- diamond (C), F substitutional, charge -1, spin 1, about C3v symmetry, nucleus: C with 4 C at 1.54 to 1.56 Å, 2.56 Å from the atom with the most spin, mean of 6 alike: PBEsol on HSE06 geometries carbon-13 contact hyperfine coupling 4.71 MHz, dipolar ¹³C hyperfine coupling constant T (A∥ = a_iso + 2T) 0.61 MHz, N↑ − N↓ in the atom's Voronoi cell 0.007 electrons
- 4H-SiC, O atom occupying a C lattice site neighboring a vacant Si site, 4H polytype, charge +1, spin 3/2, on the hexagonal site of C and the quasi-cubic site of Si, about Cs symmetry, nucleus: C with 4 Si at 1.88 to 1.90 Å, 2.9 Å from the atom with the most spin, mean of 4 alike: DD-PBE0 on HSE06 geometries (remark: a state with opposed spins is lower; not HSE06's ground state) carbon-13 contact hyperfine coupling 6.65 MHz, dipolar ¹³C hyperfine coupling constant T (A∥ = a_iso + 2T) 1.66 MHz, N↑ − N↓ in the atom's Voronoi cell 0.046 electrons
- diamond cubic Si in Fd-3m, Zn substitutional neighboring C at an interstitial site, charge -1, spin 1/2, about C2v symmetry, nucleus: C with 2 Si at 1.79 to 1.80 Å and 1 Zn at 1.94 Å, part of the defect and with the most spin: HSE06 hybrid DFT (remark: a lower, rearranged state exists) carbon-13 contact hyperfine coupling 58.8 MHz, dipolar ¹³C hyperfine coupling constant T (A∥ = a_iso + 2T) 49.9 MHz, N↑ − N↓ in the atom's Voronoi cell 0.591 electrons, Ns↑ − Ns↓ in the atom's PAW sphere 0.018 electrons, site-projected net spin of p character (PAW sphere) 0.292 electrons
- α-quartz SiO2 in P3221, C on O's site, charge -1, spin 1/2, about C1 symmetry, nucleus: C with 2 Si at 1.74 Å, part of the defect and with the most spin: HSE06 hybrid DFT carbon-13 contact hyperfine coupling 48.6 MHz, dipolar ¹³C hyperfine coupling constant T (A∥ = a_iso + 2T) 63.8 MHz, N↑ − N↓ in the atom's Voronoi cell 0.800 electrons, Ns↑ − Ns↓ in the atom's PAW sphere 0.019 electrons, site-projected net spin of p character (PAW sphere) 0.355 electrons